First-principles data

orthorhombic SrPbTi₂O₆ (Pmm2, #25), under +3% shear between [001] and [100] / DFT (PBEsol) (remark: doubtful: two programs disagree under PBEsol) / directionally averaged hole effective mass (harmonic mean) 0.958 mₑ
triclinic CsRbLu₂Se₄ (P1, #1) / DFT (PBE) / directionally averaged hole effective mass (harmonic mean) 0.406 mₑ / total energy with respect to the C2/m-ordered phase 0.101 meV/atom
tetragonal RbPb₂I₅ (I4/mcm, #140) / PBE+D3(BJ) / directionally averaged hole effective mass (harmonic mean) 0.930 mₑ / G_Hill 10.21 GPa / Young's modulus (Voigt–Reuss–Hill average) 25.49 GPa / elastic modulus C11 31.57 GPa / elastic modulus C12 17.39 GPa
orthorhombic Mg₃Hg₃Zn₂Se₈ (Cmm2, #35) / DFT (PBEsol) / directionally averaged hole effective mass (harmonic mean) 0.203 mₑ / G_Hill 17.12 GPa / Young's modulus (Voigt–Reuss–Hill average) 46.33 GPa / ν_H 0.353 / polycrystalline longitudinal sound velocity 3.631 km s⁻¹
tetragonal PbSrZrSnO₆ (P4/mmm, #123) / DFT (PBEsol) / directionally averaged hole effective mass (harmonic mean) 1.473 mₑ
monoclinic Cd₃ZnSe₄ (P2₁, #4), +1.5% uniaxial deformation along [001] / r2SCAN+D4 / directionally averaged hole effective mass (harmonic mean) 0.282 mₑ
monoclinic cadmium metastannate (C2/m, #12), -1.2% uniaxial deformation along [010] / DFT (r2SCAN) (remark: doubtful) / directionally averaged hole effective mass (harmonic mean) 1.470 mₑ
BaSrZr2O6 (Amm2), -1.5% uniaxial strain along [010] / DFT-LDA / directionally averaged hole effective mass (harmonic mean) 1.305 mₑ
orthorhombic W₃MoO₁₂ (Pmm2, #25), uniaxially strained by +3% along [001], zero transverse strain / DFT (PBEsol) (remark: doubtful) / directionally averaged hole effective mass (harmonic mean) 1.579 mₑ
HfSn₃S₄Se₄, nanosheet / DFT (PBE) (remark: doubtful: the gap is so narrow that the bands may be inverted) / directionally averaged hole effective mass (harmonic mean) 0.322 mₑ
Zr2PbSiO8 (I-4) / DFT (PBEsol) (remark: doubtful) / directionally averaged hole effective mass (harmonic mean) 2.667 mₑ
monoclinic Mg₄S₃Te (Pm, #6), +0.75% uniaxial deformation along [010] / DFT (r2SCAN) / directionally averaged hole effective mass (harmonic mean) 0.704 mₑ / strain energy per atom 0.239 meV/atom / uniaxial stress (+ tensile, − compressive) 0.395 GPa
monoclinic TiSi₃O₈ (C2/m, #12), +0.75% isotropic strain within the (010) plane / DFT-LDA / directionally averaged hole effective mass (harmonic mean) 1.599 mₑ
monoclinic TiSn₃O₈ (P2, #3) / DFT (PBEsol) (remark: doubtful) / directionally averaged hole effective mass (harmonic mean) 3.096 mₑ
monoclinic Mo₂SSe₂Te (P2₁/m, #11), -1.2% isotropic strain within the (001) plane / r2SCAN+D3(BJ) / directionally averaged hole effective mass (harmonic mean) 1.279 mₑ / strain energy per atom 4.218 meV/atom / average in-plane normal stress (+ tensile, − compressive) -2.546 GPa
monoclinic Ga₃AlO₆ (Cm, #8), +2.4% uniaxial deformation along [100] / DFT (PBEsol) (remark: doubtful) / directionally averaged hole effective mass (harmonic mean) 3.362 mₑ
orthorhombic Ba₃ZrTi₂O₉ (Pmm2, #25), -2.4% uniaxial deformation along [010] / DFT (PBEsol) (remark: doubtful) / directionally averaged hole effective mass (harmonic mean) 1.314 mₑ
cubic ZrO2 (Fm-3m), at 6 GPa / DFT (PBEsol) / directionally averaged hole effective mass (harmonic mean) 0.699 mₑ
rhombohedral KYF₂I₂ (R3m, #160) / PBE+D3(BJ) / directionally averaged hole effective mass (harmonic mean) 0.786 mₑ / G_Hill 7.41 GPa / Young's modulus (Voigt–Reuss–Hill average) 20.06 GPa / elastic modulus C11 35.07 GPa / elastic modulus C12 22.92 GPa
MgZn2Se3 (Imm2), +3% uniaxial strain along [001] / DFT (PBEsol) / directionally averaged hole effective mass (harmonic mean) 0.300 mₑ / strain energy per atom 2.658 meV/atom / uniaxial stress (+ tensile, − compressive) 1.289 GPa
Sc3TaO7 (C2221), -0.8% biaxial strain in the (010) plane / mBJ / directionally averaged hole effective mass (harmonic mean) 2.422 mₑ
tetragonal barium titanate, -3% uniaxial deformation along [001] / DFT-LDA / directionally averaged hole effective mass (harmonic mean) 1.176 mₑ
α-tin selenide (Pnma, #62), +1.2% isotropic strain within the (100) plane / rev-vdW-DF2 / directionally averaged hole effective mass (harmonic mean) 0.287 mₑ / strain energy per atom 1.925 meV/atom / average in-plane normal stress (+ tensile, − compressive) 0.930 GPa [measured: unstrained SnSe (orthorhombic, Pnma): hole mass 0.15 m_e (density-of-states)]
orthorhombic Pb₂ZrHfO₆ (Amm2, #38) / DFT (PBEsol) (remark: doubtful) / directionally averaged hole effective mass (harmonic mean) 0.557 mₑ